With CCSD(T)//ωB97X-D3(BJ), we obtain for the gas-phase ion-pair formation e⁻ + BH(NMe2) → BH⁻ + NMe2⁺ + e⁻ (remark: not checked against measurements; a ground state's spin is unsure; the ion is taken intact, though it has a lower isomer) a thermochemical threshold energy at 0 K of 13.39 eV.
With LAK ΔSCF on r2SCAN geometries, we obtain for a Hf atom (bonded to 5 O at 1.94 to 2.27 Å and 1 F at 2.20 Å; bonded to the added F; 3.0 Å into the monoclinic HfO2(010) from the electrode's outer plane) at F on O's site (2.0 Å into the monoclinic HfO2(010) from the electrode's outer plane) in a stack of TiN(001)/m-HfO2(010)/TiN(001) (+3.7 O/nm²) (remark: atoms' shifts narrowly missed their lab check; one small model of the interface; a final state screened by an electron from the metal, up to 1 eV under the poorly screened one; the frozen core made Hf's shifts 21% too large in test molecules) a core-level Hf 4f binding-energy shift (relative to the same atom without the defect) of 0.14 eV.
Calculations on an O atom (neighbours Ga at 1.85 Å (which has 4 O), Ga at 1.88 Å (3 O), Zn at 2.01 Å (5 O); 2.78 Å from the defect) at an O vacancy (charge 0; the missing O was bonded to 1 In, 1 Ga and 1 Zn; nearest metals Ga at 1.4 Å, In at 1.8 Å, Zn at 2.5 Å, In at 3.5 Å and In at 3.5 Å) in amorphous In-Ga-Zn oxide (In:Ga:Zn = 1:1:4) (1 eV broadening, energy scale calibrated to ZnO's measured peak) with LAK with a full core hole on r2SCAN geometries (remark: not checked against measurements; a learned potential made the glass) yield a peak cross-section of the O K-edge absorption (1st of 3 peaks) of 1.16 Mb, a peak cross-section of the O K-edge absorption (2nd of 3 peaks) of 1.13 Mb and a peak cross-section of the O K-edge absorption (3rd of 3 peaks) of 0.43 Mb.
Calculations on Sc-doped wurtzite GaN with Sc on 12.5% of cation sites (zero external stress, random alloy modelled by one Ga42Sc6N48 SQS, no domain walls) with r2SCAN+rVV10 (remark: this method missed its lab check) yield a piezoelectric constant d33 of 4.7 pm/V, a piezoelectric constant d31 of -2.2 pm/V, a piezoelectric constant d15 of -3.4 pm/V and a piezoelectric constant d33,f of a clamped film (along c) of 3.27 pm/V.
With HSE06 ΔSCF on r2SCAN+rVV10 geometries, we obtain for a C atom (in C2H5Zn; bonded to 3 H and C) of the adsorbed product of the step O-SiMe3* + ZnEt2 → O-ZnEt* + SiMe3Et (earlier: SiMe3(NMe2) binds at O-H and loses NMe2 as HNMe2) on (101) face of alpha-cristobalite SiO2 carrying 4.9 hydroxyls per square nanometre as single silanols (areal coverage of 0.61 per square nanometer) (remark: its lab check passed, but had no case like this; the product may have lower forms) a core-level C 1s binding energy (from the vacuum level of the adsorbate-free surface, calibrated to one measured line) of 290.14 eV.
Calculations on a surface N atom (bonded to 2 H and Si, and to Cl of the adsorbate; 0.9 Å below the adsorbate-free surface's top heavy atom) beside intact adsorbed Cl2 on a-Si3N4 with 4.3 NH2/nm² and 4.3 NH/nm² (areal coverage of 0.86 per square nanometer) with PBEsol ΔSCF on r2SCAN+rVV10 geometries (remark: its lab check passed, but had no case like this; one small patch, and a learned potential made the glass; the surface is metastable, as it has a lower form) yield a core-level N 1s binding energy (from the vacuum level of the adsorbate-free surface, calibrated to one measured line) of 403.31 eV and a core-level N 1s binding-energy shift (relative to the substrate's own line) of 2.15 eV.
Calculations on a freestanding (100)-oriented brookite (Pbca) TiO2 film 6 cation layers thick (hkl for a 9.2 × 5.4 × 5.1 Å cell, adsorbate-free, in-plane cell optimized, areas quoted as cleaved) with r2SCAN+rVV10 (remark: not checked against measurements; the k-mesh can miss a band edge) yield an electron affinity (from the bulk band edge, mean of both faces) of 5.38 eV.
With rev-vdW-DF2, we obtain for the reaction of surface-bound Mo(NH2)F4 with one hydrogen adatom that leaves Mo(NH2)F3 and HF adsorbed on the Mo/N-terminated (001) face of beta-phase Mo2N (remark: this method puts whole depositions too far uphill) a reaction energy (each species adsorbed separately) of 1.16 eV.
With RPBE, we obtain for Mg segregated to the Σ7 (21-30)[0001] symmetric tilt GB in hexagonal close-packed Ru (solute concentration per unit boundary area: 1.64 nm⁻²) (remark: the same calculation in r2SCAN missed its lab check) a segregation energy from its most stable site in bulk Ru (negative if bound) (most stable site) of -1.58 eV.
Calculations on Zn at the Si position in zinc-blende Ge0.5Si0.5 in F-43m (ordered structure, -2 charge state, electron-phonon scattering neglected) with r2SCAN + T-matrix and Boltzmann transport (remark: this method missed its lab check on dopants that give free carriers; the real, disordered material conducts heat much less well) yield a lattice thermal conductivity at 300 K (1e17 defects/cm³) of 127 W/(m K), a lattice thermal conductivity at 300 K (1e18 defects/cm³) of 124 W/(m K), a lattice thermal conductivity at 300 K (1e19 defects/cm³) of 104 W/(m K), a lattice thermal conductivity at 300 K (1e20 defects/cm³) of 58.9 W/(m K) and a lattice thermal conductivity at 300 K (1e21 defects/cm³) of 23.9 W/(m K).
With HSE06 + a hydrogenic model with r2SCAN's band mass, we obtain for Al at the Zn position in zinc-blende ZnSe in F-43m (remark: the host's gap may be too narrow; this method missed its lab check) a transition level above valence band (+1/0) of 2.40 eV and a transition level below conduction band (+1/0) of 0.02 eV. Measurements on ZnSe (F-43m) find a defect level below the conduction band of 26.3 meV, or 0.0263 eV (for Al, shallow donor).
With ωB97M-V//PBE0-D3(BJ), we obtain for the gas-phase reaction SiH3(hfac) → SiH3 + hfac (hfac: hexafluoroacetylacetonato) (remark: not checked against measurements) a bond dissociation enthalpy at 298 K of 408.9 kJ/mol, a Gibbs energy of reaction at 298 K and 1 bar of 355 kJ/mol, a Gibbs energy of reaction at 500 K and 1 bar of 317 kJ/mol and a Gibbs energy of reaction at 700 K and 1 bar of 280 kJ/mol.